{"compound": "α-aluminum(III) oxide", "system": "P-on-Al substitution, charge +1, spin 1/2, about C3 symmetry, nucleus: O with 4 Al at 1.85 to 1.97 Å, 4.88 Å from the atom with the most spin, mean of 3 alike", "method": "r2SCAN on HSE06 geometries", "remark": "this charge is never the stable one", "¹⁷O nuclear quadrupole coupling e²Qq/h [MHz]": 2.44, "site spin magnetisation (Voronoi-cell integration) [electrons]": 0.006}
{"compound": "monoclinic hafnium(IV) oxide", "space_group": "P2₁/c, No. 14", "system": "Ta-on-Hf substitution, charge 0, spin 1/2, about C1 symmetry, nucleus: O with 2 Hf at 2.04 to 2.14 Å and 1 Ta at 2.05 Å, 2.05 Å from the atom with the most spin", "method": "DD-PBE0 on HSE06 geometries", "remark": "the sign means little, as η is near 1", "¹⁷O nuclear quadrupole coupling e²Qq/h [MHz]": -1.47}
{"compound": "quartz (silicon(IV) oxide)", "space_group": "P3₂21, No. 154", "system": "Y-on-Si substitution, charge +1, spin 1, about C1 symmetry, nucleus: O with 1 Si at 1.67 Å and 1 Y at 2.38 Å, 2.84 Å from the atom with the most spin", "method": "r2SCAN on HSE06 geometries", "remark": "a lower, rearranged state exists", "¹⁷O nuclear quadrupole coupling e²Qq/h [MHz]": -12.7, "site spin magnetisation (Voronoi-cell integration) [electrons]": 0.777}